Computed values

Compound & Symmetry & System & Theory & Result \\
\hline
TiAl3-type VPd$_{3}$ & - & -2% (001) biaxial strain & HSE & energy difference ΔE with respect to the unstrained lattice 8.988 meV per atom \\
In2 S1 Sn1 & I-42d & - & N12 & mean atomic volume 30.9 Å³ per atom \\
Mg1 Mn1 Sn1 & P4/nmm & - & HSE & density of states N(E) averaged over approximately E$_{F}$ ± 0.4 eV 0.296 states/eV per atom; maximum zone-centre vibrational frequency of the computational cell 230.5 cm⁻¹; maximum local spin moment 4.418 Bohr magnetons \\
C2 Mo1 Si1 & R3m & - & r²SCAN & mean atomic volume 11.6 Å³ per atom \\